Computed values

Compound  Case  Method  Remark  top zone-centre optical mode [cm^-1]
tantalum diselenide  2D form, -2% biaxial strain in its plane  DFT-PBEsol  without LO-TO splitting  271